Simulation summary

| compound | symmetry | theory | remark | ΔHf [eV per atom] |
|---|---|---|---|---|
| AlSBr | C2/m | LDA | doubtful: it includes the strain energy of another functional's geometry | -1.26 |